Calculated properties

reaction Rh(acac)(cod)* → Rh(acac)* + cod* on Rh(111) precovered with 5.7 CO per nm², 1.57 nm² cell, acac: acetylacetonate, cod: 1,5-cyclooctadiene | harmonic transition-state theory on rev-vdW-DF2 (remark: this method missed its lab check on clean surfaces' barriers; only an estimate, as no saddle converged; may be too fast, as any rise to the separated fragments isn't counted) | log₁₀ of the forward rate constant kf (s⁻¹) at 200 °C: -11.5 | log₁₀ of the forward rate constant kf (s⁻¹) at 300 °C: -7.0 | log₁₀ of the forward rate constant kf (s⁻¹) at 400 °C: -3.8 | log10 of the reactive sticking coefficient at 300 °C, neglecting site blocking by the layer: -2.4
reaction Ir(C2H4)2(acac)* → Ir(C2H4)(acac)* + C2H4* on Ir(211) precovered with 2.2 B per nm², 1.82 nm² cell, acac: acetylacetonate | harmonic transition-state theory on optB88-vdW//rev-vdW-DF2 (remark: the same calculation in rev-vdW-DF2 missed its lab check on clean surfaces' barriers; it may split as it lands; DFT didn't follow the whole path; may be too fast, as any rise to the separated fragments isn't counted) | log₁₀ of the forward rate constant kf (s⁻¹) at 200 °C: 11.4 | log₁₀ of the forward rate constant kf (s⁻¹) at 300 °C: 11.8 | log₁₀ of the forward rate constant kf (s⁻¹) at 400 °C: 12.0
reaction Ru(hfac)2(CO)2* → Ru(CF3C(O)CC(CF3)O)(hfac)(CO)2* + H* on Ru(0001) precovered with 3.8 CO per nm², 1.59 nm² cell, hfac: hexafluoroacetylacetonate | harmonic transition-state theory on RPBE//rev-vdW-DF2 (remark: the barrier may be too high, as the path starts above the reactants' lowest state; may be too fast, as any rise to the separated fragments isn't counted; the reactant is unbound in this method, so this means little) | log₁₀ of the forward rate constant kf (s⁻¹) at 200 °C: -11.3 | log₁₀ of the forward rate constant kf (s⁻¹) at 300 °C: -7.2 | log₁₀ of the forward rate constant kf (s⁻¹) at 400 °C: -4.2